DFT results

HSE06+D3 predicts that a sheet of RhPCl$_{2}$ (P3m1, No. 156) (1 ML) has a calculated band gap of 3.25 eV.

r2SCAN meta-GGA predicts that ZrCoNi6 (P4/mmm) has a volume of 11.8 Å³ per atom.

HISS gives a (010)-oriented Ru$_{3}$Co$_{2}$Ni$_{2}$ surface (Cm, No. 8) (3.9 Å thick film) a calculated band gap of 0.00 eV.

SevenNet-l3i5 (machine-learned potential) gives Nb$_{2}$IrRh (P4/mmm, No. 123) a shear modulus (Hill average) of 50.43 GPa, a Young's modulus (Hill average) of 141.6 GPa, an elastic constant C11 of 286.9 GPa, an elastic constant C12 of 216.6 GPa, an elastic constant C13 of 227.0 GPa and an elastic constant C33 of 311.4 GPa.